Calculated properties

We ran ωB97M-V/SMD//B3LYP-D4 on the second transition-state structure of HCl-mediated Ti-O bond rupture in aqueous Ti(OSiH3)2(OH)-OSiH3 (Ti silicate cluster) (3 further explicit waters, etchant at 1 mol/L, its parts already together, a path on which the metal first binds the new group; at this point: Ti-O breaks) and found that its WBI of the Ti–O bond to the leaving group is 0.03, its charge of the central Ti in Knizia's intrinsic atomic orbital scheme is 1.43 e and its charge of the departing O atom in the intrinsic atomic orbital basis is -0.89 e.
When the second intermediate in the aqueous cleavage of the Ti-O bond of Ti(OH)3-OSi(OH)3 (a cluster model of a silicate of Ti) by F⁻ (3 further explicit waters, etchant at 1 mol/L, a path on which the metal first binds the new group; at this point: with the bond whole and a new group other than water on the metal) is calculated with ωB97M-V/SMD//B3LYP-D4, the WBI of the Ti–O bond to the leaving group is 0.11 and the Wiberg bond order (WBO) of the new titanium–fluorine bond is 0.48.
When the second TS in the aqueous Ti-O bond-breaking reaction between NH3 and the Ti(OH)3-OTi(OH)3 cluster model of TiO2 (3 further explicit waters, etchant at 1 mol/L, a path on which the metal first binds the new group; at this point: Ti-O breaks) is calculated with ωB97M-V/SMD//B3LYP-D4, the WBI of the Ti–O bond to the leaving group is 0.05, the charge of the central Ti in Knizia's intrinsic atomic orbital scheme is 1.38 e and the charge of the departing O atom in the intrinsic atomic orbital basis is -0.72 e.
We ran ωB97M-V/SMD//B3LYP-D4 on the fourth intermediate in the aqueous cleavage of the Ti-O bond of Ti(OH)3-OSi(OH)3 (a cluster model of a silicate of Ti) by H2O2 (keeping its O-O bond) (3 further explicit waters, etchant at 1 mol/L, a path on which the metal first binds the new group; at this point: with the bond whole and a new group other than water on the metal) and found that its WBI of the Ti–O bond to the leaving group is 0.27, its charge of the central Ti in Knizia's intrinsic atomic orbital scheme is 1.48 e and its charge of the departing O atom in the intrinsic atomic orbital basis is -0.86 e.
We ran ωB97M-V/SMD//B3LYP-D4 on the intermediate species in Ti–O bond rupture via F⁻ attack on Ti(OH)3-OTi(OH)3 (a molecular model of TiO2) in aqueous medium (4 further explicit waters, etchant at 1 mol/L, a path on which the metal first binds the new group; at this point: with the bond whole and a new group other than water on the metal) and found that its WBI of the Ti–O bond to the leaving group is 0.53, its charge of the central Ti in Knizia's intrinsic atomic orbital scheme is 1.39 e, its charge of the departing O atom in the intrinsic atomic orbital basis is -0.76 e and its Wiberg bond order (WBO) of the new titanium–fluorine bond is 0.57.
We ran ωB97M-V/SMD//B3LYP-D4 on the second TS in the aqueous Ti-O bond-breaking reaction between HF and the Ti(OH)3-OTi(OH)3 cluster model of TiO2 (4 further explicit waters, etchant at 1 mol/L, a path on which the metal first binds the new group; at this point: Ti-O breaks) and found that its WBI of the Ti–O bond to the leaving group is 0.06, its charge of the central Ti in Knizia's intrinsic atomic orbital scheme is 1.43 e and its charge of the departing O atom in the intrinsic atomic orbital basis is -0.70 e.
When the first transition state (TS1) along the pathway by which HF breaks the Ti–O bond of Ti(OH)3-OTi(OH)3 (a cluster representing TiO2) in water (1 further explicit water, etchant at 1 mol/L, a path on which the metal first binds the new group; at this point: Ti-F forms and H transfer) is calculated with ωB97M-V/SMD//B3LYP-D4, the WBI of the Ti–O bond to the leaving group is 0.83, the charge of the central Ti in Knizia's intrinsic atomic orbital scheme is 1.52 e, the charge of the departing O atom in the intrinsic atomic orbital basis is -0.71 e and the Wiberg bond index of the forming Ti–F bond is 0.07.